Calculated properties

compound  symmetry  theory  renormalized bandgap at 300 K with phonons from r²SCAN [eV]
CaCrO4  I41/amd  HSE06's gap, shifted by Allen-Heine-Cardona theory (r²SCAN) and a learned potential's expansion (of a structure that only it relaxed)  3.06
luzonite AlGa$_{3}$As$_{4}$  P-43m  HSE06's gap, shifted by Allen-Heine-Cardona theory (r²SCAN) and a learned potential's expansion (of a structure that only it relaxed)  1.51